Simulation summary

## fcc Ir(111) / 4 atomic planes of CsCl-type NiAl(110) / fcc Ir(111) junction, listed from the bottom up, matched at 13:7:13 surface cells, strained by up to 1.8%, close-packed rows parallel, the two leads twinned
PBEsol+SOC + Landauer transport results
remark: the same calculation in r2SCAN missed its lab check on sharp joins of pure metals; an idealized interface
specific resistance: 1.34 fΩ m²
mean electron reflectance: 71.1 %
G/A (Landauer): 0.5299 ×10¹⁵ S/m²

## the asymmetric 43° grain boundary (-6 4 2 11)/(3 -2 -1 -1) in hcp Ru
LAK + Landauer transport results
remark: the same calculation in r2SCAN missed its lab check
specific resistance: 0.823 fΩ m²
average electron reflection coefficient, incident from the (-6 4 2 11) grain: 60.2 %
average electron reflection coefficient, incident from the (3 -2 -1 -1) grain: 54.2 %
G/A (Landauer): 0.6951 ×10¹⁵ S/m²

## D022 Al3Ti(112) / 7.3 Cl atoms per nm² / D022 Al3Ti(112) junction, bottom-up layer sequence, 0° between close-packed rows, leads aligned with one another
LAK + Landauer transport results
remark: the same calculation in r2SCAN missed its lab check on sharp joins of pure metals; an idealized interface
specific resistance: 6.49 fΩ m²
mean electron reflectance: 77.1 %
G/A (Landauer): 0.1187 ×10¹⁵ S/m²

## bcc Mo(110) / Al4-terminated Pnma Al3Ni(011) junction, stack order bottom → top, 8:1 coincidence-lattice match, strained by at most 2.2%, twist angle 12° between consecutive crystals' close-packed rows
LAK + Landauer transport results
remark: the same calculation in r2SCAN missed its lab check on sharp joins of pure metals; an idealized interface
specific resistance: 3.56 fΩ m²
average reflection probability R for electrons incident from the lower Mo side: 81.9 %
mean electron reflection probability for incidence from the upper Al₃Ni: 59.2 %
G/A (Landauer): 0.1980 ×10¹⁵ S/m²

## junction of two C11b WSi₂(110) leads separated by 7 atomic planes of N-terminated NaCl-type TiN(111), bottom layer first, near-coincidence cell with 3, 7 and 3 surface unit cells, strain no more than 1%, twist angles between neighbouring crystals' close-packed directions θ_1 = 19°, θ_2 = 19°
PBEsol + Landauer transport results
remark: the same calculation in r2SCAN missed its lab check on sharp joins of pure metals; an idealized interface; sensitive to the cell, as the crystal has few channels
specific resistance: 10.4 fΩ m²
mean electron reflectance: 59.1 %
G/A (Landauer): 0.05677 ×10¹⁵ S/m²

## the Σ13 (31-40)[0001] symmetric tilt grain boundary in hcp Zr
LAK + Landauer transport results
remark: the same calculation in r2SCAN missed its lab check; may depend on the cell's size
specific resistance: 3.13 fΩ m²
mean electron reflectance: 59.6 %
G/A (Landauer): 0.1902 ×10¹⁵ S/m²

## the (109)[010] symmetric tilt grain boundary in C11b MoSi2
r²SCAN + Landauer transport results
remark: this method missed its lab check on pure metals' clean boundaries; sensitive to the cell, as the crystal has few channels; may not be converged
specific resistance: 8.94 fΩ m²
mean electron reflectance: 53.7 %
G/A (Landauer): 0.06006 ×10¹⁵ S/m²

## the Σ33 (714)[11-2] symmetric tilt grain boundary in fcc Rh
r²SCAN + Landauer transport results
remark: this method missed its lab check; the boundary changed form in its last relaxation
specific resistance: 0.353 fΩ m²
mean electron reflectance: 45.3 %
G/A (Landauer): 1.285 ×10¹⁵ S/m²

## the (221) twin boundary in MnP-type NiSi
PBEsol + Landauer transport results
remark: the same calculation in r2SCAN missed its lab check on pure metals' clean boundaries; a lower structure may exist
specific resistance: 1.65 fΩ m²
mean electron reflectance: 50.6 %
G/A (Landauer): 0.3071 ×10¹⁵ S/m²

## junction with 4 monolayers of bcc Nb(110) between two fcc Ir(111) electrodes, bottom/middle/top, surface cell ratio 6:5:6, ε_max = 0.8%, in-plane rotation of close-packed rows between adjacent crystals 19° (lower interface), 19° (upper interface), leads co-oriented
PBEsol + Landauer transport results
remark: the same calculation in r2SCAN missed its lab check on sharp joins of pure metals; an idealized interface
specific resistance: 1.41 fΩ m²
mean electron reflectance: 73.0 %
G/A (Landauer): 0.5183 ×10¹⁵ S/m²

## asymmetric 40° grain boundary (8 -5 2)/(1 -3 1) in L10 TiAl
LAK + Landauer transport results
remark: the same calculation in r2SCAN missed its lab check on pure metals' clean boundaries; a form of nearly equal energy has another resistance; without spin, though a magnetic state lies lower
specific resistance: 1.79 fΩ m²
average electron reflection coefficient, incident from the (8 -5 2) grain: 59.8 %
average electron reflection coefficient, incident from the (1 -3 1) grain: 60.1 %
G/A (Landauer): 0.3359 ×10¹⁵ S/m²

## Σ9 (7 7 10)/(-1 -1 14)[1-10] asymmetric tilt grain boundary in bcc W
LAK + Landauer transport results
remark: the same calculation in r2SCAN missed its lab check
specific resistance: 2.03 fΩ m²
average electron reflection coefficient, incident from the (7 7 10) grain: 59.3 %
average electron reflection coefficient, incident from the (-1 -1 14) grain: 61.8 %
G/A (Landauer): 0.2981 ×10¹⁵ S/m²

## (110)-oriented bcc W/CsCl-type NiAl heterojunction, stack order bottom → top, 6:4 coincidence-lattice match, strained by at most 2.2%, twist angle 16° between consecutive crystals' close-packed rows
PBEsol+SOC + Landauer transport results
remark: the same calculation in r2SCAN missed its lab check on sharp joins of pure metals; an idealized interface
specific resistance: 2.71 fΩ m²
average reflection probability R for electrons incident from the lower W side: 64.2 %
mean electron reflection probability for incidence from the upper NiAl: 75.6 %
G/A (Landauer): 0.2578 ×10¹⁵ S/m²

## the asymmetric 61.9° grain boundary (1 -5 5)/(-7 -1 1) (Σ17) in fcc Ir
PBEsol+SOC + Landauer transport results
remark: the same calculation in r2SCAN missed its lab check
specific resistance: 0.519 fΩ m²
mean electron reflectance: 49.9 %
G/A (Landauer): 0.9620 ×10¹⁵ S/m²

## Σ53 (720)[001] symmetric tilt grain boundary in fcc Cu
r²SCAN + Landauer transport results
remark: this method missed its lab check
specific resistance: 0.139 fΩ m²
mean electron reflectance: 13.6 %
G/A (Landauer): 0.9838 ×10¹⁵ S/m²

## the bcc Mo(110) / fcc Rh(111) junction, listed from the bottom up, matched at 9:11 surface cells, strained by up to 2.2%, each crystal's close-packed rows turned from the last one's by 5°
r²SCAN + Landauer transport results
remark: this method missed its lab check; an idealized interface
specific resistance: 0.936 fΩ m²
average reflection probability R for electrons incident from the lower Mo side: 44.4 %
average reflection probability R for electrons incident from the upper Rh side: 72.6 %
G/A (Landauer): 0.6250 ×10¹⁵ S/m²

## C54 TiSi2(001) / 4 atomic planes of bcc Mo(110) / C54 TiSi2(001) junction, stacked bottom to top, 4:11:4 surface unit cells, max. strain 2.6%, successive twists of 13° and 13° between close-packed directions, a < b < c setting
r²SCAN + Landauer transport results
remark: this method missed its lab check on sharp joins of pure metals; an idealized interface
specific resistance: 2.63 fΩ m²
mean electron reflectance: 58.3 %
G/A (Landauer): 0.2218 ×10¹⁵ S/m²

## FCC Cu(111)/HCP Ru(0001) heterointerface containing oxygen at an areal density of 14.9 atoms/nm², stack order bottom → top, 13:12 coincidence-lattice match, strained by at most 1.4%, twist angle 16° between consecutive crystals' close-packed rows
PBEsol + Landauer transport results
remark: the same calculation in r2SCAN missed its lab check on sharp joins of pure metals; an idealized interface
specific resistance: 2.91 fΩ m²
average reflection probability R for electrons incident from the lower Cu side: 75.3 %
average reflection probability R for electrons incident from the upper Ru side: 84.1 %
G/A (Landauer): 0.2736 ×10¹⁵ S/m²

## fcc Cu(111) / ≈5 Å melt-quenched a-TiN / fcc Cu(111), mean of 3 small samples, listed from the bottom up, close-packed rows parallel, the two leads aligned
r²SCAN + Landauer transport results
remark: this method missed its lab check on sharp joins of pure metals; a learned potential made the glass; the film has reacted with the leads
specific resistance: 2.44 fΩ m²

## [1-10]-tilt symmetric (114) grain boundary in WSi₂ (C11b structure)
PBEsol + Landauer transport results
remark: the same calculation in r2SCAN missed its lab check on pure metals' clean boundaries; sensitive to the cell, as the crystal has few channels
specific resistance: 6.12 fΩ m²
mean electron reflectance: 50.6 %
G/A (Landauer): 0.08259 ×10¹⁵ S/m²

## hcp Ru(0001) / Ti-terminated rocksalt TiN(111) (7 atomic planes) / hcp Ru(0001), bottom layer first, near-coincidence cell with 9, 7 and 9 surface unit cells, strain no more than 1.6%, twist angles between neighbouring crystals' close-packed directions θ_1 = 19°, θ_2 = 19°
r²SCAN + Landauer transport results
remark: this method missed its lab check on sharp joins of pure metals; an idealized interface
specific resistance: 2.08 fΩ m²
mean electron reflectance: 78.0 %
G/A (Landauer): 0.3751 ×10¹⁵ S/m²

## Σ51 (1 1 10)[1-10] symmetric tilt grain boundary in bcc Mo
PBEsol + Landauer transport results
remark: the same calculation in r2SCAN missed its lab check
specific resistance: 0.582 fΩ m²
mean electron reflectance: 42.6 %
G/A (Landauer): 0.7323 ×10¹⁵ S/m²

## [1-210](30-34) symmetric tilt GB (tilt axis, then GB plane) in hcp Re
r²SCAN + Landauer transport results
remark: this method missed its lab check; may depend on the cell's size; may not be converged
specific resistance: 1.14 fΩ m²
mean electron reflectance: 58.7 %
G/A (Landauer): 0.5167 ×10¹⁵ S/m²

## bcc Mo(110) / bcc W(110) junction, listed from the bottom up, strained by up to 0.3%, each crystal's close-packed rows turned from the last one's by 32°
PBEsol + Landauer transport results
remark: the same calculation in r2SCAN missed its lab check; an idealized interface
specific resistance: 1.32 fΩ m²
average reflection probability R for electrons incident from the lower Mo side: 63.6 %
average reflection probability R for electrons incident from the upper W side: 51.0 %
G/A (Landauer): 0.4350 ×10¹⁵ S/m²

## (334) symmetrical tilt boundary (Σ = 17, [1-10] axis) in f.c.c. Al
LAK + Landauer transport results
remark: the same calculation in r2SCAN missed its lab check
specific resistance: 0.343 fΩ m²
mean electron reflectance: 32.0 %
G/A (Landauer): 0.9325 ×10¹⁵ S/m²

## fcc Rh(111)/rocksalt HfN(001)/fcc Rh(111) heterostructure with a HfN thickness of 4 atomic planes, layers given from bottom to top, coincidence supercell of 5:3:5 surface cells, strain ≤ 1.9%, close-packed directions rotated by 14° then 14° from one crystal to the next, leads in twin orientation
r²SCAN + Landauer transport results
remark: this method missed its lab check on sharp joins of pure metals; an idealized interface; it has moments that may be an artifact
specific resistance: 22.6 fΩ m²
mean electron reflectance: 98.0 %
G/A (Landauer): 0.04344 ×10¹⁵ S/m²

## C11b WSi2(110) / 4 atomic planes of hcp Ru(0001) / C11b WSi2(110) junction, bottom-to-top order, commensurate at 1:3:1 surface unit cells, ≤2.5% strain, close-packed directions aligned
LAK + Landauer transport results
remark: the same calculation in r2SCAN missed its lab check on sharp joins of pure metals; an idealized interface; sensitive to the cell, as the crystal has few channels; a lower structure may exist
specific resistance: 11.9 fΩ m²
mean electron reflectance: 60.1 %
G/A (Landauer): 0.05040 ×10¹⁵ S/m²

## junction between (0001)-oriented hcp Ti and (111)-oriented fcc Cu, stack order bottom → top, 3:4 coincidence-lattice match, strained by at most 0.3%, twist angle 30° between consecutive crystals' close-packed rows
r²SCAN + Landauer transport results
remark: this method missed its lab check; an idealized interface; may not be converged
specific resistance: 4.80 fΩ m²
average reflection probability R for electrons incident from the lower Ti side: 75.8 %
average reflection probability R for electrons incident from the upper Cu side: 85.0 %
G/A (Landauer): 0.1674 ×10¹⁵ S/m²

## (332)[1-10] symmetric tilt grain boundary in θ-CuAl2
PBEsol + Landauer transport results
remark: the same calculation in r2SCAN missed its lab check on pure metals' clean boundaries; may include another fault beside the boundary
specific resistance: 0.408 fΩ m²
mean electron reflectance: 28.7 %
G/A (Landauer): 0.7045 ×10¹⁵ S/m²

## the (40-43) twin boundary in WC-type MoP
PBEsol + Landauer transport results
remark: the same calculation in r2SCAN missed its lab check on pure metals' clean boundaries
specific resistance: 2.04 fΩ m²
mean electron reflectance: 58.1 %
G/A (Landauer): 0.2843 ×10¹⁵ S/m²

## Σ5 (001) twist grain boundary in rock-salt TaC
r²SCAN + Landauer transport results
remark: this method missed its lab check on pure metals' clean boundaries; may not be converged
specific resistance: 2.26 fΩ m²
mean electron reflectance: 68.1 %
G/A (Landauer): 0.3008 ×10¹⁵ S/m²

## non-symmetric 107° GB on (3 1 -7)_1/(-1 -5 7)_2 in TiSi₂ (Strukturbericht C54), a < b < c setting
PBEsol + Landauer transport results
remark: the same calculation in r2SCAN missed its lab check on pure metals' clean boundaries; a form of nearly equal energy has another resistance
specific resistance: 1.98 fΩ m²
mean electron reflectance: 54.5 %
G/A (Landauer): 0.2754 ×10¹⁵ S/m²